Calculated properties

Crystal & Case & Theory & Remark & Result \\
\hline
an isolated pair of neutral Ne and Kr atoms & lowest electronic state found, head-on collision, by centre-of-mass energy & scalar-relativistic LDA & the same calculation in r2SCAN missed its lab check on noble gases' repulsion below 80 eV & r_min at 1000 eV 0.4506 Å; r_min at 3000 eV 0.2952 Å \\
an isolated pair of neutral C and Zn atoms & lowest electronic state found, head-on collision, by centre-of-mass energy & scalar-relativistic CCSD(T) & not checked against measurements & r_min at 1000 eV 0.3533 Å; r_min at 3000 eV 0.217 Å \\
an isolated pair of neutral Ba and Ir atoms & lowest electronic state found, head-on collision, by centre-of-mass energy & scalar-relativistic PBE0 & not checked against measurements; lacks spin-orbit coupling, which matters here & r_min at 1 eV 1.840 Å; r_min at 3 eV 1.783 Å; r_min at 10 eV 1.660 Å; r_min at 30 eV 1.487 Å; r_min at 100 eV 1.250 Å \\
isolated neutral Rh–La atom pair & lowest electronic state found, head-on collision, by centre-of-mass energy & scalar-relativistic r2SCAN & not checked against measurements; r2SCAN's free La atom has a configuration that isn't the lowest in CCSD(T) & r_min at 1 eV 1.684 Å; r_min at 3 eV 1.647 Å; r_min at 10 eV 1.550 Å; r_min at 30 eV 1.399 Å; r_min at 100 eV 1.182 Å \\
isolated neutral Y–Hf atom pair & lowest electronic state found, head-on collision, by centre-of-mass energy & scalar-relativistic Hartree-Fock & not checked against measurements & r_min at 300 eV 0.939 Å; r_min at 1000 eV 0.693 Å; r_min at 3000 eV 0.513 Å \\
isolated neutral Li–Kr atom pair & lowest electronic state found, head-on collision, by centre-of-mass energy & scalar-relativistic CCSD(T) & not checked against measurements & r_min at 1 eV 1.954 Å; r_min at 3 eV 1.659 Å; r_min at 10 eV 1.342 Å; r_min at 30 eV 1.038 Å; r_min at 100 eV 0.709 Å; r_min at 300 eV 0.4883 Å \\
an isolated pair of neutral S and Se atoms & lowest electronic state found, head-on collision, by centre-of-mass energy & scalar-relativistic MP2 & not checked against measurements & r_min at 1 eV 1.605 Å; r_min at 3 eV 1.550 Å; r_min at 10 eV 1.429 Å; r_min at 30 eV 1.250 Å; r_min at 100 eV 0.990 Å; r_min at 300 eV 0.734 Å \\
isolated neutral F–Cr atom pair & lowest electronic state found, head-on collision, by centre-of-mass energy & scalar-relativistic CCSD(T) & not checked against measurements & r_min at 1 eV 1.329 Å; r_min at 3 eV 1.282 Å; r_min at 10 eV 1.171 Å; r_min at 30 eV 0.992 Å; r_min at 100 eV 0.754 Å; r_min at 300 eV 0.566 Å \\
isolated neutral C–S atom pair & lowest electronic state found, head-on collision, by centre-of-mass energy & scalar-relativistic CCSD(T) & not checked against measurements & r_min at 1 eV 1.157 Å; r_min at 3 eV 1.127 Å; r_min at 10 eV 1.051 Å; r_min at 30 eV 0.923 Å; r_min at 100 eV 0.713 Å; r_min at 300 eV 0.4832 Å \\
an isolated pair of neutral Si and Cl atoms & lowest electronic state found, head-on collision, by centre-of-mass energy & scalar-relativistic ωB97M-V & not checked against measurements & r_min at 1000 eV 0.4221 Å; r_min at 3000 eV 0.2564 Å \\
an isolated pair of neutral Ar and Pd atoms & lowest electronic state found, head-on collision, by centre-of-mass energy & scalar-relativistic PBE0 & not checked against measurements & r_min at 1000 eV 0.571 Å; r_min at 3000 eV 0.3898 Å \\
isolated neutral Fe–Hg atom pair & lowest electronic state found, head-on collision, by centre-of-mass energy & scalar-relativistic PBE0 & not checked against measurements & r_min at 1 eV 2.199 Å; r_min at 3 eV 1.971 Å; r_min at 10 eV 1.697 Å; r_min at 30 eV 1.430 Å; r_min at 100 eV 1.127 Å; r_min at 300 eV 0.880 Å \\